DFT results

We ran HSE06 on the HfAg4Zn5(110) surface in P4/mmm (t_film = 6.5 Å) and found that its D(E) averaged from about 0.2 eV below to about 0.2 eV above EF is 0.387 states/eV per atom.